[optB88-vdW] TiNi2Pt (space group P4/mmm), +3% biaxial strain in the (001) plane, other dimensions held: mean Fermi velocity = 1.729 10⁵ m/s
[DFT-PBEsol] ErPt3 (space group Pm-3m): mean Fermi velocity = 1.991 10⁵ m/s, spin polarisation near the Fermi level = -57.35 %, shear modulus (Hill average) = 84.38 GPa, Young's modulus (Hill average) = 221.8 GPa, elastic constant C11 = 283.8 GPa, elastic constant C12 = 156.4 GPa
[DFT (r2SCAN)] CuV2 (space group Fmmm), (001) biaxial strain, ε = +2.4%: mean Fermi velocity = 3.427 10⁵ m/s, energy relative to the unstrained cell = 10.72 meV/atom, mean in-plane stress, positive in tension = 5.947 GPa
[HSE12s] Au2Ca (space group P6/mmm) (remark: doubtful): mean Fermi velocity = 10.42 10⁵ m/s
[DFT-PBEsol] AlInPSb (space group Pmmm), in the unit cell of InGaPSb (remark: doubtful): mean Fermi velocity = 8.611 10⁵ m/s
[rMS-RPBEl] Au2AgSb (space group P4/mmm): mean Fermi velocity = 9.643 10⁵ m/s
[DFT (r2SCAN)] L12 PtNi3 (remark: doubtful): mean Fermi velocity = 2.667 10⁵ m/s
[HSE12s] omega-phase Ti: mean Fermi velocity = 2.083 10⁵ m/s
[DFT (r2SCAN)] CsCl-type YP (remark: doubtful): mean Fermi velocity = 4.418 10⁵ m/s
[WC] ZnIrY2 (space group P4/mmm) (remark: doubtful): mean Fermi velocity = 5.229 10⁵ m/s
[DFT (r2SCAN)] GaCuSeTe (space group R3m) (remark: doubtful): mean Fermi velocity = 3.695 10⁵ m/s
[DFT (r2SCAN)] Fe3Ni (space group Cmmm): mean Fermi velocity = 3.900 10⁵ m/s, spin polarisation near the Fermi level = -64.62 %, largest spin moment on one atom = 2.792 μB, energy relative to the R-3m structure = 14.25 meV/atom
[LDA+SOC] YbPd2Pt (space group P4/mmm): mean Fermi velocity = 0.656 10⁵ m/s
[DFT (LDA)] AuNiAg2 (space group P4/mmm), pressure: 6 GPa: mean Fermi velocity = 5.151 10⁵ m/s
[hybrid DFT (HSE06)] RhIrMoTa (space group Pmmm), in the unit cell of WMoIrRh (remark: doubtful): mean Fermi velocity = 6.489 10⁵ m/s
[MS2] RuIr3 (space group Pm-3m) (remark: doubtful): mean Fermi velocity = 6.848 10⁵ m/s
[MS2] Cu3Au-type SnNi3: mean Fermi velocity = 1.519 10⁵ m/s
[r2SCAN+rVV10+SOC] In2ZnAg (space group R-3m), (0001) biaxial strain, ε = +2.4% (remark: doubtful): mean Fermi velocity = 9.876 10⁵ m/s
[DFT-PBEsol] CrLaC2 (space group Amm2), pressure: 4 GPa: mean Fermi velocity = 2.162 10⁵ m/s, spin polarisation near the Fermi level = -0.28 %, largest spin moment on one atom = 1.358 μB, magnetocrystalline anisotropy (positive for an easy axis) = -0.027 meV/atom, magnetocrystalline anisotropy per volume (positive for an easy axis) = -0.317 MJ/m³, orbital moment of the most magnetic element = -0.008 μB
[r2SCAN-L] ZnAuNi2 (space group I4/mmm), (001) biaxial strain, ε = -0.75%: mean Fermi velocity = 3.040 10⁵ m/s, energy relative to the unstrained cell = 0.185 meV/atom, mean in-plane stress, positive in tension = -0.658 GPa
[DFT-PBEsol] Ru2CoSn (space group F-43m): mean Fermi velocity = 2.111 10⁵ m/s
[rSCAN] rocksalt CdSe: mean Fermi velocity = 3.205 10⁵ m/s
[DFT (r2SCAN)] PtTe2 (space group P-3m1), +1% biaxial strain in the (0001) plane (remark: doubtful): mean Fermi velocity = 5.038 10⁵ m/s
[DFT (LDA)] hcp Ta (space group P6_3/mmc) (remark: doubtful): mean Fermi velocity = 4.881 10⁵ m/s